Simulation summary

Q: What does transition-state theory on HSE06-D3(BJ)//r2SCAN+rVV10 give for the reaction Hf(NEtMe)4 → HfC12H32N4(H)* (in which the surface's O-H bond parts, with what it took from the surface in brackets; Hf(NEtMe)4 = tetrakis(ethylmethylamido)hafnium) at a full inhibitor layer of trimethoxy(propyl)silane (bound by Si(nPr)(OMe)3 + H* → SiC5H13O2* + CH4O; 2.5 per nm²) on amorphous HfO2 with 6.7×10¹⁴ OH/cm² (A = 1.19 nm², P = 10 Pa) (remark: not checked against measurements; an unconfirmed saddle; one patch of a glass that a learned potential made; other bonds change too; the product can fall back, so it assumes a further step that takes 1 s; with estimated vibrations)?
A: The log10 of the net rate per site in s⁻¹, ignoring competing reactions (250 °C) is -23.4 and the log10 of the net rate per site in s⁻¹, ignoring competing reactions (350 °C) is -22.5.